DFT results

Compound  Symmetry  Case  Theory  Ionization potential [eV]
K2ZnSn  Cmcm  (100) surface  DFT (r2SCAN)  1.83
cadmium gold aluminum sulfide Cd2AuAlS4  I-42m, tetragonal  (1 0 1) face  DFT (r2SCAN)  5.96